* crystalline Cu3Ir/a-Al2O3 interface, with 7 O/nm² at the interface: r2SCAN (remark: a learned potential made the glass; this method failed its lab check) effective work function 6.316 eV
* diamond(110) covered by HfMo2: r2SCAN with HSE06 band edges (remark: this method failed its lab check) electron barrier 4.22 eV, hole barrier 1.07 eV
* AgNb0.75Sb0.25O3/SrTiO3 on PbTiO3(001): a dielectric-dependent hybrid + SOC (remark: this method failed a lab check: barrier for electrons) electron barrier from the first layer into the second 0.597 eV
* CrN(100) grown on SrHCl(001): r2SCAN+rVV10 with HSE06 band edges valence offset (film less substrate) 2.58 eV, conduction offset (film less substrate) -0.84 eV
* V(110) in contact with InTaO4(010): r2SCAN+rVV10 (remark: this method failed its lab check) work of separation 3.36 J/m², work of adhesion (at most twice the metal's surface energy) 3.36 J/m², contact angle 81 degrees
* MgSeTe (43.75% Te)/InPSb (43.75% Sb) heterojunction, pseudomorphic on MgSe0.5625Te0.4375(110): HSE06 + SOC hole barrier from the first layer into the second -1.383 eV, calculated first layer's gap 2.890 eV, calculated second layer's gap 0.497 eV
* V(110) in contact with LiCl(001): r2SCAN+rVV10 (remark: this method failed a lab check: a work of adhesion's change between two substrates) work of separation 0.44 J/m², work of adhesion (at most twice the metal's surface energy) 0.44 J/m², contact angle 148 degrees
* Ca3GeO(121) with a KH(110) overlayer: r2SCAN+rVV10 work of separation 0.74 J/m², shortest distance across 2.24 Å, interface dipole -1.38 eV